First-principles data

r2SCAN predicts that HfNbIr<sub>4</sub>B<sub>4</sub> [#1] has a G-modulus of 120.4 GPa and a modulus of elasticity in tension of 317 GPa.
r²SCAN+U predicts that BiNiO(BO3) [Pnma] has a G-modulus of 31 GPa and a modulus of elasticity in tension of 86 GPa.
r2SCAN predicts that La<sub>3</sub>Al [#221] has a G-modulus of 19 GPa and a modulus of elasticity in tension of 49 GPa.
r2SCAN predicts that LiMgF3 [R-3] has a G-modulus of 35 GPa and a modulus of elasticity in tension of 89 GPa.
r²SCAN+rVV10 gives LiVO3 [Cmce] a G-modulus of 21 GPa and a modulus of elasticity in tension of 57 GPa.
r2SCAN predicts that CoIrGe<sub>2</sub> [#11] has a G-modulus of 74 GPa and a modulus of elasticity in tension of 193 GPa.
r²SCAN+rVV10 gives Re3O5Cl8 [C2] a G-modulus of 17 GPa and a modulus of elasticity in tension of 43 GPa.
r2SCAN predicts that Mg<sub>4</sub>Ir<sub>4</sub>GaP [#5] has a G-modulus of 46 GPa and a modulus of elasticity in tension of 122 GPa.